First-principles data

Ba6C8CoFe in P-1, triclinic | PET-OMat-S (machine-learned potential) | ΔEf: 0.03 eV/atom